With r2SCAN meta-GGA, we obtain for chromium monoboride (Cmcm) (+0.75% [001]/[010] shear strain) a DOS within ~0.2 eV of E<sub>F</sub> of 0.605 states/eV per atom, an average v<sub>F</sub> of 3.615 10⁵ m/s, a strain energy E<sub>s</sub> of 0.340 meV/atom and a shear stress τ of 1.787 GPa.